First-principles data

compound, symmetry, theory, net magnetic moment [μB per atom]
CoFeAs, P4/nmm, PBEsol, 0.68